First-principles data

[rev-vdW-DF2] ZrGeSi4N8 (Pm) (remark: doubtful: it includes the strain energy of another functional's geometry): energy relative to the composition-weighted average of GeSi2N4 and ZrSi2N4 in their P21/m forms = 35.84 meV/atom